DFT results

| Formula | Space group | System | Theory | Remark | Result |
|---|---|---|---|---|---|
| CaSn3O4 | P-62c | - | HSE06 | - | formation energy from the elements -1.59 eV atom⁻¹ |
| LaAuSe<sub>2</sub> | No. 12 | under biaxial strain of -3% in the (001) plane | rMS-RPBEl | - | energy relative to the unstrained structure 9.041 meV/atom; direction-averaged in-plane stress σ<sub>ip</sub> (positive for tension) -1.498 GPa |
| ScIrGa<sub>5</sub> | No. 123 | - | WC | - | electronic density of states near the Fermi level (within about 0.2 eV) 0.315 states/eV per atom |
| Ba2ZnCd3Ge4 | C222 | on the lattice of Ba2MgCd3Ge4 | PBEsol | without LO-TO splitting | maximum zone-center phonon frequency (no LO-TO splitting) 188 cm-1 |